compound & space group & system & theory & remark & result \\
\hline
SnTiSe₄ & - & isolated sheet, +1% biaxial strain in its plane & DFT (PBEsol) & - & average nearest-neighbor distance 2.590 angstrom; thickness t measured between outermost atomic centres 3.116 angstrom; minimum first-shell distance around Sn 2.693 angstrom; largest Sn–ligand distance in the first coordination shell 2.747 angstrom \\
rutile VO₂ & - & -3.6% uniaxial strain along [001] & TPSS & - & density of states N(E) averaged over approximately EF ± 0.2 eV 0.446 states/eV per atom; spin polarization near the Fermi level 99.86 %; maximum spin magnetic moment on a single atom 0.860 Bohr magnetons \\
PtRbCsI₆ & F4̄3m, No. 216 & - & DFT (PBEsol) & - & volume 39.2 Å³/atom \\
Ga₅InN₆ & Cm, No. 8 & +3% uniaxial strain along [100], other dimensions held & DFT (PBEsol) & - & computed Eg (direct) 0.989 eV \\
Fe7Mn & Cmmm & - & optB88-vdW & - & net magnetic moment μ 2.01 μ_B/atom \\
Pb2TiSnO6 & Pmm2 & - & DFT (PBEsol) & - & lattice parameter a 3.998 angstrom; b 7.935 angstrom; lattice parameter c 4.145 angstrom; D_calc 8.548 g/cm3; average nearest-neighbor distance 2.048 angstrom \\
Pb2ZnSn2Te5 & P4mm & - & r2SCAN meta-GGA & - & D_calc 7.283 g/cm3; average nearest-neighbor distance 3.037 angstrom; lattice parameter a 4.401 angstrom; lattice parameter c 15.95 angstrom; mean bond length between the Zn site and its 6 nearest neighbours 3.045 angstrom \\
IrTiSi4 & R-3m & at 2 GPa & r²SCAN+rVV10 & - & density of states N(E) averaged over approximately EF ± 0.2 eV 0.325 states/eV per atom \\
HgHF & F-43m & - & DFT (PBEsol) & - & hole conductivity effective mass (directional harmonic mean) 0.786 mₑ \\
WMoN2 & P3m1 & +0.75% uniaxial strain along [0001] & DFT (PBEsol) & - & lowest q = 0 optical phonon frequency ν_opt (minus sign if imaginary) 93.65 cm^-1 \\
Nb₂ZrPb₃O₉ & Cmmm, No. 65 & on the lattice of Pb3ZrTi2O9 & DFT-LDA & - & density of states N(E) averaged over approximately EF ± 0.4 eV 0.307 states/eV per atom \\
Sb₂S₃ & R3̄m, No. 166 & - & PBE+D3(BJ) & without LO-TO splitting & top zone-centre optical mode 289 cm^-1 \\
TiHfN₂ & C2/m, No. 12 & - & DFT (PBEsol) & - & volume 10.4 Å³/atom \\
HgPt₃ & Pm3̄m, No. 221 & +0.8% biaxial strain in the (111) plane & r2SCAN meta-GGA & - & lattice parameter a 4.046 angstrom; D_calc 19.71 g/cm3; average nearest-neighbor distance 2.842 angstrom; minimum first-shell distance around Pt 2.842 angstrom; largest Pt–ligand distance in the first coordination shell 2.879 angstrom; strain perpendicular to the (111) plane -1.160 % \\
WZrK₂O₆ & P4/mmm, No. 123 & - & r2SCAN meta-GGA & - & density of states N(E) averaged over approximately EF ± 0.2 eV 0.090 states/eV per atom \\
Ge₂SiN₄ & Cc, No. 9 & -2% uniaxial strain along [010] & r2SCAN meta-GGA & - & static dielectric constant 10.2 \\